First-principles data

YbCePo$_3$ (space group #63); r2SCAN+rVV10 (remark: Three compounds that might be among its lowest competing phases, CeYb2Po4 (structure by analogy, space group I-42d, with 14 atoms in its primitive cell), CeYb3Po6 (structure by analogy, space group P2_1/m, with 20 atoms in its primitive cell) and Ce10Po19 (structure by analogy, space group P4_2/n, with 58 atoms in its primitive cell), went uncalculated, so the energy above the hull may be too low); E above hull: 63 meV per atom